Simulation summary

Q: What does r²SCAN+SOC give for NaAg₂LaCl₆ [No. 148]?
A: The r2SCAN gap with the coupling is 3.77 eV.

Task: estimate the r²SCAN+SOC result for C₂₂H₈F₈I₄ [No. 2].
Answer: r2SCAN gap with the coupling 3.09 eV

Q: What does r²SCAN+SOC give for Ba₅Ta₂O₉Cl₂ [No. 194]?
A: The r2SCAN gap with the coupling is 4.15 eV.

Q: What does r²SCAN+SOC give for K2Na2OsO6 [C2/m]?
A: The r2SCAN gap with the coupling is 1.54 eV.

Q: What does r²SCAN+SOC give for C₂HN₃PbS [No. 61]?
A: The r2SCAN gap with the coupling is 2.27 eV.

Task: estimate the r²SCAN+SOC result for Ca₂MgSnCl₈ [No. 10].
Answer: r2SCAN gap with the coupling 3.43 eV

Q: What does r²SCAN+SOC give for Bi₂TiO₅ [No. 36]?
A: The r2SCAN gap with the coupling is 2.91 eV.

Task: estimate the r²SCAN+SOC result for BaMgTe2O7 [Ama2].
Answer: r2SCAN gap with the coupling 2.75 eV

Q: What does r²SCAN+SOC give for LaMgB₅O₁₀ [No. 14]?
A: The r2SCAN gap with the coupling is 5.58 eV.

Task: estimate the r²SCAN+SOC result for Ca₂GeSe₄ [No. 62].
Answer: r2SCAN gap with the coupling 2.07 eV

Task: estimate the r²SCAN+SOC result for K₂ZrI₆ [No. 148].
Answer: r2SCAN gap with the coupling 1.87 eV

Q: What does r²SCAN+SOC give for C₄H₉Li₂MoNO₉ [No. 12]?
A: The r2SCAN gap with the coupling is 4.05 eV.

Q: What does r²SCAN+SOC give for RbNaTl₂I₄ [No. 10]?
A: The r2SCAN gap with the coupling is 2.78 eV.

Task: estimate the r²SCAN+SOC result for CsSi₂BO₆ [No. 142].
Answer: r2SCAN gap with the coupling 6.05 eV

When GaN (hexagonal, P63mc) is measured, the band gap is 3.4 eV.
Task: estimate the r²SCAN+SOC result for GaN [No. 136].
Answer: r2SCAN gap with the coupling 2.34 eV

Q: What does r²SCAN+SOC give for MgIn₂Te₄ [No. 166]?
A: The r2SCAN gap with the coupling is 0.45 eV.